Computed values

| Formula | Space group | Functional | Remark | Net magnetic moment [μB per atom] |
|---|---|---|---|---|
| Rb6Mn2ZrO2F10 | I4/mmm | r²SCAN+U+rVV10 | - | 0.00 |
| NdCrB4 | Pbam | DFT (PBEsol) | 4f moments left out | 0.00 |